DFT results

Within DFT (r2SCAN), Ru5ZnAl6 (Immm) is found to have a plasma frequency of 3.86 eV, a Fermi velocity v_F (rms) of 5.96 ×10⁵ m/s, an interconnect figure of merit ρλ of 20.9 ×10⁻¹⁶ Ω m², a minimum plasma frequency of 3.15 eV, a largest principal value of ω_p of 4.80 eV and a ρ × λ (best axis) of 15.1 ×10⁻¹⁶ Ω m².

Within r²SCAN+rVV10, Ba2RuCuN (P4/mmm) is found to have an optical absorption per unit volume of a small spherical particle in water between 400 and 700 nm of 27 μm²/μm³ and an optical absorption per unit volume of a small spherical particle in water between 700 and 1350 nm of 6.3 μm²/μm³.

C24H30N4O6P2 (P-1) was studied in r²SCAN+rVV10, where its dE_g/dP equals -137 meV/GPa, its calculated band gap volume deformation potential equals 2.05 eV, its calculated volume deformation potential of the minimum direct band gap equals 2.05 eV and its B equals 14.9 GPa.

C15H17NO2 (P-1) was studied in r²SCAN+rVV10, where its average atomic basin volume of carbon from Bader analysis equals 9.7 Å³, its average atomic basin volume of hydrogen from Bader analysis equals 6.1 Å³, its average atomic basin volume of oxygen from Bader analysis equals 16.2 Å³ and its average atomic basin volume of nitrogen from Bader analysis equals 10.6 Å³.

Sr2NiCu3Sb4 (P-4m2) was studied in DFT (r2SCAN), where its calculated density equals 6.88 g cm⁻³.

Within r²SCAN+U, BaSnVF6 (P1) is found to have a second-order elastic constant C24 of -3.3 GPa, a second-order elastic constant C25 of 5.5 GPa, a second-order elastic constant C26 of -15.3 GPa, a second-order elastic constant C34 of 0.1 GPa, a second-order elastic constant C35 of 2.7 GPa and a second-order elastic constant C36 of -9.1 GPa.

Within r²SCAN+U, HgCoPu2O8 (Cmmm) is found to have an average volume per atom of 13.4 Å3/atom.

Within r²SCAN shifted to the HSE06 gap, gallium arsenate (GaAsO4) (C222_1) is found to have a refractive index along the a axis at 589 nm of 1.65, a n (E ∥ b, λ = 589 nm) of 1.65 and an index of refraction along c at a wavelength of 589 nm of 1.68.